Calculated properties

bare TiN(100) surface, reaction Ru(tmm)(CO)3 → RuC7H6O3* (in which its C bonds to the surface's N; Ru(tmm)(CO)3 = tricarbonyl(trimethylenemethane)ruthenium), 1.16 nm² cell by r2SCAN+rVV10 => C–N bond length of the newly formed bond in the product 1.39 angstrom